Simulation summary

According to DFT (r2SCAN), BaSr<sub>2</sub>Ag<sub>2</sub> [P4/mbm] has an Im ε<sub>inter</sub> at ħω = 3 eV of 3.8 and an Im ε<sub>inter</sub> at ħω = 5 eV of 2.6.